Q: What does transition-state theory on r²SCAN+rVV10 give for tris(acetylacetonato)iridium adsorbed on a full inhibitor layer of (dimethylamino)trimethylsilane (bound by SiMe3(NMe2) + H* → SiC3H9* + C2H7N; 2.8 per nm²), less one molecule per cell, on a-SiO2 with an OH site density of 4.1 sites/nm² (at a gas pressure of 10 Pa, in a 1.45 nm² simulation cell) (remark: not checked against measurements; one patch of a glass that a learned potential made; the slab has a lower form; with estimated vibrations)?
A: The common logarithm of the fraction of sites occupied by the intact molecule at equilibrium at 250 °C, disregarding reactions is -8.3.

Task: estimate the transition-state theory on HSE06-D3(BJ)//r²SCAN+rVV10 result for (dimethylamino)trimethylsilane adsorbed on β-Si3N4(0001) surface terminated with 6.0 OH nm⁻² and 6.0 NH nm⁻² (at a gas pressure of 10 Pa, in a 1.50 nm² simulation cell) (remark: not checked against measurements; the slab has a lower form).
Answer: common logarithm of the fraction of sites occupied by the intact molecule at equilibrium at 250 °C, disregarding reactions -4.6